Simulation summary

cubic InPd2Tm [Fm-3m, cubic] / HISS / density of electronic states g(E) within roughly 0.4 eV on either side of the Fermi level: 1.338 states/eV per atom / spin polarisation in the vicinity of the Fermi level: -71.19 % / maximum local spin moment: 1.717 μ_B
IrAl3 [P42/mnm] / DFT-r2SCAN / density of electronic states g(E) within roughly 0.4 eV on either side of the Fermi level: 0.130 states/eV per atom
hexagonal Ru6WV [P-6m2, hexagonal] / DFT-PBEsol / density of electronic states g(E) within roughly 0.4 eV on either side of the Fermi level: 1.151 states/eV per atom
D022 Al3V, rhenium dopant on a vanadium site (Re(V)), sublattice concentration 1/9 / vdW-DF2 / density of electronic states g(E) within roughly 0.4 eV on either side of the Fermi level: 0.396 states/eV per atom
tetragonal Ga4InRhY [P4/mmm, tetragonal], tin dopant on a gallium site (Sn(Ga)), sublattice concentration 1/16 / DFT-r2SCAN / density of electronic states g(E) within roughly 0.4 eV on either side of the Fermi level: 0.296 states/eV per atom
orthorhombic NiPt6Fe5 [Cmmm, orthorhombic] / DFT-PBEsol / density of electronic states g(E) within roughly 0.4 eV on either side of the Fermi level: 0.873 states/eV per atom / spin polarisation in the vicinity of the Fermi level: -34.52 % / maximum local spin moment: 3.034 μ_B
monoclinic CuY2Te [P2_1/m, monoclinic], lithium dopant on a copper site (Li(Cu)), sublattice concentration 1/8 / DFT-r2SCAN / density of electronic states g(E) within roughly 0.4 eV on either side of the Fermi level: 0.641 states/eV per atom
NbMo3S4Se4 [Pmm2] / GFN1-xTB (tight binding) / density of electronic states g(E) within roughly 0.4 eV on either side of the Fermi level: 0.449 states/eV per atom
cubic Cr4TaTi [F-43m, cubic], neutral titanium vacancy defect (Vac(Ti)), 24-atom simulation cell / DFT-r2SCAN / density of electronic states g(E) within roughly 0.4 eV on either side of the Fermi level: 0.728 states/eV per atom
tetragonal Ru2SrSiP [I4mm, tetragonal], manganese dopant on a ruthenium site (Mn(Ru)), sublattice concentration 1/10 / DFT-r2SCAN / density of electronic states g(E) within roughly 0.4 eV on either side of the Fermi level: 0.414 states/eV per atom / spin polarisation in the vicinity of the Fermi level: -10.79 % / net spin magnetic moment per cell: 2.236 μ_B / maximum local spin moment: 2.593 μ_B
trigonal Sc9Mg3O2 [P-3m1, trigonal], copper dopant on a magnesium site (Cu(Mg)) (site 2 of 2), sublattice concentration 1/6 / DFT-HSE06 / density of electronic states g(E) within roughly 0.4 eV on either side of the Fermi level: 0.623 states/eV per atom
cubic NbO [Pm-3m, cubic], zinc dopant on a niobium site (Zn(Nb)), sublattice concentration 1/12 / r²SCAN+rVV10 / density of electronic states g(E) within roughly 0.4 eV on either side of the Fermi level: 0.334 states/eV per atom
orthorhombic Ru6TaTi5 [Immm, orthorhombic], neutral ruthenium antisite on the titanium site (Ru(Ti)) (site 1 of 3), 24-atom simulation cell / r²SCAN+rVV10 / density of electronic states g(E) within roughly 0.4 eV on either side of the Fermi level: 0.510 states/eV per atom
rhombohedral Ag4GeSb3Te8 [R-3m, rhombohedral], selenium dopant on a tellurium site (Se(Te)) (next to 3 Ag and 3 Sb), sublattice concentration 1/16 / HISS / density of electronic states g(E) within roughly 0.4 eV on either side of the Fermi level: 0.208 states/eV per atom
cubic HfB12 [Fm-3m, cubic], carbon dopant on a boron site (C(B)), 8.33% C doping / DFT-r2SCAN / density of electronic states g(E) within roughly 0.4 eV on either side of the Fermi level: 0.111 states/eV per atom
hexagonal GaSc4C2Sb [P-6m2, hexagonal], neutral carbon vacancy defect (Vac(C)), 32-atom simulation cell / DFT-r2SCAN / density of electronic states g(E) within roughly 0.4 eV on either side of the Fermi level: 0.413 states/eV per atom
rhombohedral NiRu5 [R32, rhombohedral], copper dopant on a nickel site (Cu(Ni)), sublattice concentration 1/4 / DFT (LDA) / density of electronic states g(E) within roughly 0.4 eV on either side of the Fermi level: 0.983 states/eV per atom
orthorhombic RuTaB [Pmma, orthorhombic], hafnium dopant on a tantalum site (Hf(Ta)) (11-fold site), sublattice concentration 1/12 / HISS (remark: doubtful: the cells may differ in a second way, such as a distortion that only some of them made, so their differences needn't come from the stated change) / density of electronic states g(E) within roughly 0.4 eV on either side of the Fermi level: 0.226 states/eV per atom
monoclinic GaPd2S3 [Cm, monoclinic] / r²SCAN-L / density of electronic states g(E) within roughly 0.4 eV on either side of the Fermi level: 0.330 states/eV per atom
rhombohedral PdTa2C [R-3m, rhombohedral], neutral interstitial nitrogen (N(i)), 28-atom simulation cell / vdW-DF-cx / density of electronic states g(E) within roughly 0.4 eV on either side of the Fermi level: 0.510 states/eV per atom
cubic Ru2ZrSc [Fm-3m, cubic] / DFT-PBEsol (remark: doubtful: the average over energy may be far from the value at the Fermi level itself, and can even change the other way) / density of electronic states g(E) within roughly 0.4 eV on either side of the Fermi level: 0.505 states/eV per atom
Zr6AgIn [Pm-3], Mg substituting for In, 1 in 4 / HISS / density of electronic states g(E) within roughly 0.4 eV on either side of the Fermi level: 0.681 states/eV per atom
orthorhombic RhIr2 [Immm, orthorhombic], palladium dopant on a rhodium site (Pd(Rh)), sublattice concentration 1/9 / r²SCAN+rVV10 / density of electronic states g(E) within roughly 0.4 eV on either side of the Fermi level: 1.021 states/eV per atom
Ni3In7 [Im-3m], neutral In vacancy (7-fold site), 40-atom cell / BEEF-vdW / density of electronic states g(E) within roughly 0.4 eV on either side of the Fermi level: 0.374 states/eV per atom
tetragonal ZnCu6Ni [P4/mmm, tetragonal], platinum dopant on a copper site (Pt(Cu)) (site 1 of 2), sublattice concentration 1/24 / HSEsol / density of electronic states g(E) within roughly 0.4 eV on either side of the Fermi level: 0.259 states/eV per atom
tetragonal AlPt3Y2Ge4 [P-4m2, tetragonal], lead dopant on a germanium site (Pb(Ge)) (site 3 of 3), sublattice concentration 1/16 / DFT-PBEsol / density of electronic states g(E) within roughly 0.4 eV on either side of the Fermi level: 0.301 states/eV per atom
tetragonal In5Ag [I4/mcm, tetragonal] / DFT-HSE06 / density of electronic states g(E) within roughly 0.4 eV on either side of the Fermi level: 0.354 states/eV per atom
monoclinic Sc6GeS5 [C2/m, monoclinic], boron dopant on a sulfur site (B(S)) (site 3 of 3), sublattice concentration 1/20 / BEEF-vdW / density of electronic states g(E) within roughly 0.4 eV on either side of the Fermi level: 0.426 states/eV per atom
monoclinic Zr2Hf3N5 [Cm, monoclinic], neutral zirconium vacancy defect (Vac(Zr)) (site 2 of 2), 30-atom simulation cell / DFT-HSE06 / density of electronic states g(E) within roughly 0.4 eV on either side of the Fermi level: 0.237 states/eV per atom
cubic W7Ti [Im-3m, cubic], neutral tungsten vacancy defect (Vac(W)) (next to 8 W), 32-atom simulation cell / r²SCAN-L / density of electronic states g(E) within roughly 0.4 eV on either side of the Fermi level: 0.599 states/eV per atom
cubic MoVNb2 [Fm-3m, cubic] / DFT-HSE06 / density of electronic states g(E) within roughly 0.4 eV on either side of the Fermi level: 1.025 states/eV per atom
orthorhombic Pb5Sn3Ru [Amm2, orthorhombic] / DFT-r2SCAN / density of electronic states g(E) within roughly 0.4 eV on either side of the Fermi level: 0.546 states/eV per atom